DFT results

α-cristobalite SiO2(101) surface with 2.4 OSi(CH3)3 and 2.4 OH groups per nm², C atom (in C3H9Si; bonded to 3 H and Si; one of 3 alike) of the adsorbed product of the step O-H* + SiMe3(NMe2) → O-SiMe3* + HNMe2, coverage 0.61 per nm²; r2SCAN+rVV10 (remark: one of several forms of this termination; the product may have lower forms); carbon–hydrogen bond length 1.09 angstrom; carbon–silicon bond length 1.86 angstrom; height along the surface normal, measured from the adsorbate-free slab's topmost heavy atom -0.9 angstrom